First-principles data

Formula, Symmetry, Case, Theory, Remark, Result
amorphous Ga-Zn oxide (Ga:Zn = 1:2), -, "O atom (neighbours Zn at 1.91 Å (which has 4 O), Zn at 1.92 Å (4 O), Zn at 1.99 Å (4 O), Zn at 2.05 Å (4 O); 3.51 Å from the defect) at an O vacancy holding one H (charge +1; as H on metal; the missing O was bonded to 1 Ga and 3 Zn; nearest metals Ga at 1.8 Å, Zn at 2.0 Å, Zn at 2.3 Å, Zn at 3.1 Å and Ga at 3.4 Å)", HSE06 on r2SCAN geometries, such values missed their lab check; a learned potential made the glass; includes a lasting rearrangement of the glass, nuclear quadrupole coupling constant C_Q of ¹⁷O 1.85 MHz; η (EFG) 0.75
amorphous InGaZnO4, -, "O atom (bonded to 1 In and 2 Ga; 3.49 Å from the defect) at interstitial H (charge +1; as a hydroxyl; nearest metals Ga at 2.5 Å, Ga at 2.5 Å, In at 2.8 Å, In at 2.8 Å and Ga at 3.2 Å)", LAK on r2SCAN geometries, such values missed their lab check; a learned potential made the glass; includes a lasting rearrangement of the glass, nuclear quadrupole coupling constant C_Q of ¹⁷O 3.25 MHz
C-type yttrium sesquioxide, -, "Al substituting for Y paired with Al substituting for Y (Al(Y)–Al(Y)), charge +1, spin 1/2, on the Y site with 6 O at a mean 2.28 Å and the Y site with 6 O at a mean 2.28 Å, about C1 symmetry, nucleus: Al with 4 O at 1.82 to 1.88 Å, part of the defect, 3.02 Å from the atom with the most spin", r2SCAN on HSE06 geometries, "a lower, rearranged state exists; the isotropic part lacks core polarization", a_iso(²⁷Al) -5.69 MHz; axial part b of the aluminum-27 hyperfine interaction (A∥ = A_iso + 2b) 0.34 MHz
formation of solid Ti₅Si₃ via 5 Ti(CH₃CH(CH₃)O)4(g) + 9 SiH₂Cl₂(g) → Ti₅Si₃(s) + 6 SiHCl₃(g) + 20 CH₃C(CH₃)O(g) + 16 H₂(g), -, -, RPBE//rev-vdW-DF2, "this method missed its lab check, putting depositions too far uphill", reaction energy without zero-point or thermal corrections 23.72 eV; reaction free energy at 200 °C with each gas at 1 bar 0.19 eV; reaction free energy at 300 °C with each gas at 1 bar -3.93 eV; reaction free energy at 400 °C with each gas at 1 bar -8.06 eV
bare Mo(110), -, "Ta atom (bonded to 5 F, and to Mo of the surface) of intact adsorbed TaF5, coverage 0.89 per nm²", PBEsol ΔSCF on r2SCAN+rVV10 geometries, "not checked against measurements; partly dissociated, with a bond stretched by over 18%; less sure for a transition metal in a compound", shift in Ta 4f7/2 core ionisation energy (binding energy plus adsorbate-free surface work function) relative to tantalum attached to 5 F in TaF₅ gas -6.01 eV
pristine (001) facet of m-HfO₂, -, "C atom (bonded to O and Mo; one of 5 alike) of intact adsorbed Mo(CO)6, areal coverage of 0.95 per square nanometer", r2SCAN ΔSCF on r2SCAN+rVV10 geometries, "its lab check passed, but had no case like this; the surface is metastable, as it has a lower form; a bond of the surface opens", "C 1s core-level binding energy (CLBE, from the surface's pre-adsorption vacuum level, aligned to one measured peak) 292.04 eV"
Co, Fm-3m, "free-standing 0.83 nm diameter [111] nanowire, 31 atoms per repeat, 300 K, current along the wire", PBEsol, not checked against measurements; a lower magnetic state may have been missed, ballistic conductance 4.55 G₀; ballistic electrical conductance divided by cross-section area 0.658 ×10¹⁵ S/m²; ballistic conductance per unit area relative to bulk 0.402; σ/σ_bulk in the constant relaxation time approximation with τ = τ_bulk 0.426; G↑/(G↑ + G↓) in the ballistic limit (↑ = majority spin) 56 %
Ir interstitial in a-GeO₂, -, EF at midgap, r2SCAN, not checked against measurements; a learned potential made the glass, energetically favoured charge state 1 e
a-Ta₂O₅ functionalized with OH at 4.7 groups/nm², -, "surface O atom (bonded to H and Ta, and to Ta of the adsorbate; level with the adsorbate-free surface's top heavy atom) beside the adsorbed product of the step O-Ta(NMe2)4* + H2O → O-Ta(NMe2)3(OH)* + HNMe2 (earlier: Ta(NMe2)5 binds at O-H and loses NMe2 as HNMe2), areal coverage of 0.79 per square nanometer", HSE06 ΔSCF on r2SCAN+rVV10 geometries, "its lab check passed, but had no case like this; one small patch, and a learned potential made the glass; the surface is metastable, as it has a lower form; the product may have lower forms", "O 1s core-level binding energy (CLBE, from the surface's pre-adsorption vacuum level, aligned to one measured peak) 536.93 eV; O 1s chemical shift referenced to the substrate's own O 1s line 1.62 eV"
"bare Si0.5Ge0.5(100), with buckled dimers (p(2×2))", -, "surface Si atom (bonded to 3 Ge, and to O of the adsorbate; 4.4 Å below the adsorbate-free surface's top heavy atom) beside reacted O3 (split into 3 × O (on Si)), coverage 0.82 per nm²", HSE06 ΔSCF on r2SCAN+rVV10 geometries, one random arrangement of the alloy; other products may be lower, "Si 2p3/2 core-level binding energy (CLBE, from the surface's pre-adsorption vacuum level, aligned to one measured peak) 105.08 eV; Si 2p3/2 chemical shift referenced to the substrate's own Si 2p3/2 line 0.85 eV"
AlHCl2 adsorbed on Al-terminated NiAl(100), -, -, rev-vdW-DF2, -, "adsorption-induced change in zero-point energy 0.01 eV; net QTAIM charge on the adsorbate -1.33 e; work-function difference between the surface with and without the adsorbate, one adsorbate per 1.0 nm² 0.32 eV; highest-frequency harmonic mode of the adsorbate 1874 cm-1"
GaF₃(01-12) with one added GaF₃ unit, -, "ligand transfer F* + SiCl2(CH3)2 → Cl* + SiFCl(CH3)2, which hands Cl to the added Ga atom (originally bonded to 6 F), periodic surface cell, 2.01 nm² in area", r2SCAN+rVV10, not checked against measurements; the product has a lower form, ΔE_rxn (separated reactants → separated products) -0.46 eV